Computed values

NiRhAs$_6$ in C2/m, No. 12 | r2SCAN meta-GGA | As 4p electron count per atom (filled states) 3.3 | mean energy of the filled arsenic 4p states measured from the Fermi level -4.19 eV
Zr$_8$Sn in I4/mmm, No. 139 | r2SCAN meta-GGA | Zr 4d electron count per atom (filled states) 3.1 | mean energy of the filled zirconium 4d states measured from the Fermi level -1.39 eV | Sn 5s electron count per atom (filled states) 1.3 | mean energy of the filled tin 5s states measured from the Fermi level -8.12 eV | Sn 5p electron count per atom (filled states) 3.1 | mean energy of the filled tin 5p states measured from the Fermi level -2.90 eV